First-principles data

[r²SCAN+rVV10] a-SiO2 surface with an areal OH density of 4.1 × 10¹⁴ cm⁻², reaction O-H* + SiH2I2 → O-SiHI2* + H2 (first ligand exchange), lateral cell size 1.45 nm² (remark: one patch of a glass that a learned potential made): final-state Si–O bond length (new bond) = 1.64 Å, final-state H–O bond length (new bond) = 0.97 Å
[r²SCAN+rVV10] Si(111) with a single hydrogen atom chemisorbed on each first-layer silicon atom, etch step (*Si)GeH(OH)2 → *Si(OH) + GeH(OH)(g) (GeH(OH) leaving), 1.15 nm² slab model: product Si-O bond length (new bond) = 1.66 Å
[r²SCAN+rVV10] a-Si3N4 with 4.3 NH2/nm² and 4.3 NH/nm², etch step (*N)2Si(OH)2 + H2O(g) → (*N)Si(OH)3 + *NH (H2O breaking the Si-N back bond; once the site has reacted with 1 H2O), Si center, neighbors before reaction O (1.63 Å), O (1.66 Å), N (1.75 Å) and N (1.79 Å), scission of the 1.75 Å bond, 1.16 nm² cell (remark: its edge-sharing tetrahedra may be unusually reactive; one patch of a glass that a learned potential made; one site of one small amorphous model; the surface is metastable, as it has a lower form): product Si-O bond length (new bond) = 1.68 Å, product N-H bond length (new bond) = 1.03 Å
[r²SCAN+rVV10] amorphous HfO2 film surface with an areal OH density of 6.7/nm², reaction SiPh(OMe)3 → SiPh(OMe)2* + OMe* (SiPh(OMe)3 = trimethoxy(phenyl)silane), slab cell with a surface area of 1.19 nm² (remark: one patch of a glass that a learned potential made; other bonds change too): product-state length of the newly formed Si–O bond = 1.62 Å, product-state length of the newly formed O–Hf bond = 2.02 Å